Calculated properties

| Crystal | Case | Functional | Remark | Core-level Mo 3d5/2 binding energy (from the Fermi level, calibrated to one measured line) [eV] | Core-level Mo 3d5/2 binding-energy shift (relative to the substrate's own line) [eV] |
|---|---|---|---|---|---|
| adsorbate-free Mo (110) facet | surface Mo atom (bonded to H and 10 Mo, and to C of the adsorbate; level with the adsorbate-free surface's top heavy atom; one of 2 alike) beside intact adsorbed RuCp2, coverage 0.89 per nm² | RPBE ΔSCF on r²SCAN+rVV10 geometries | its lab check passed, but had no case like this; partly dissociated, with a bond stretched by over 18% | 227.67 | -0.22 |